First-principles data

formula	space group	case	method	remark	result	lab value
rhombohedral LaFeO3	-	at 5 GPa	r²SCAN	-	volume strain ε_V -3.733 %	-
copper gallium telluride (CuGaTe2)	P-4m2	-	r²SCAN	-	ΔH_f -0.3 eV/atom	CuGaTe2 (I-42d): formation enthalpy = -168.2 kJ/mol, or -0.4358 eV/atom
LaAu4ZnIn	I-4m2	-	GGA-PBEsol	without LO-TO splitting	top zone-centre optical mode 206 1/cm	-
Al3In2NAs4	Imm2	-	r²SCAN	-	mean atomic volume 22 A^3/atom	-